Computed values

HSE06 ΔSCF on r²SCAN geometries predicts that a Zn atom (with a share of the trapped electrons; neighbours O at 1.94, 1.99 and 1.99 Å; nearest metal In at 2.53 Å; 4.38 Å from the defect) at interstitial H (charge -1; as a hydroxyl; nearest metals Zn at 2.6 Å, Zn at 2.6 Å, Ga at 2.6 Å, Ga at 2.6 Å and In at 2.9 Å) in a-In–Ga–Zn–O with cation ratio In:Ga:Zn = 1:1:2 (remark: not checked against measurements; a learned potential made the glass; metals trap two of the electrons, and in HSE06 such forms are almost never as stable as charge +1; includes a lasting rearrangement of the glass; without the cell's charged background, about 0.2 eV higher per unit of positive charge) has a ΔE_B(Zn 2p) with respect to the pristine-film Zn average of 0.20 eV.

r2SCAN gives a Zn-for-Ga substitution in CuAu-type In0.5Ga0.5As (In and Ga in alternate (001) planes (the real alloy is mostly random), charge -1, atom: As with 1 Ga at 2.44 Å, 1 Zn at 2.47 Å and 2 In at 2.60 Å, 2.5 Å from the defect) a ground-state partial charge on arsenic from Bader analysis of -0.70 e and a defect-induced change in the Bader charge on arsenic of -0.01 e.